{"compound": "monoclinic ordered Sn0.5Ge0.5Te", "space_group": "C2, #5", "system": "neutral Te_Ge (site 1 of 3), 36-atom host supercell, chemical potentials taken from the elemental phases", "method": "r²SCAN+SOC", "remark": "doubtful: it includes the strain energy of another functional's geometry", "formation energy E_f [eV]": 0.68}
{"compound": "tetragonal Ca2MgNi4Sb3", "space_group": "P-4m2, #115", "system": "neutral Mg_i, 30-atom host supercell, chemical potentials taken from the elemental phases", "method": "BEEF-vdW", "remark": "doubtful: it includes the strain energy of another functional's geometry", "formation energy E_f [eV]": 2.55}
{"compound": "V5P3N", "space_group": "P63/mcm", "system": "neutral O interstitial, 36-atom cell, from the pure elements", "method": "BEEF-vdW", "remark": "doubtful: it includes the strain energy of another functional's geometry", "formation energy E_f [eV]": 2.43}
{"compound": "orthorhombic ordered Cd0.75Hg0.25S0.75Se0.25", "space_group": "Amm2, #38", "system": "neutral Hg_Se, 32-atom host supercell, chemical potentials taken from the elemental phases", "method": "MS0", "remark": "doubtful: it includes the strain energy of another functional's geometry", "formation energy E_f [eV]": 3.65}